{"formula": "Cd1 Ni1 O2(11-20)", "sg": "P3m1", "case": "6.5 Å thick film", "xc": "LDA", "D(E) averaged from about 0.2 eV below to about 0.2 eV above E_F [states/eV per atom]": 0.489, "max. atomic spin moment m_s [μB]": 1.344}